Within r2SCAN meta-GGA, TiFe2NiSi3 (C2/m) is found to have a largest atomic moment of 1.28 μB, a magnetisation of 0.00 T, a size of the spin polarisation at Fermi level of 0.0 % and a lead of parallel spins over the best other order of -48.1 meV per magnetic atom.
Ca$_2$CuMnO$_5$ (Pmmm, no. 47) was studied in r2SCAN+U, where its largest atomic moment equals 2.49 μB, its magnetisation equals 0.00 T and its lead of parallel spins over the best other order equals -93 meV per magnetic atom.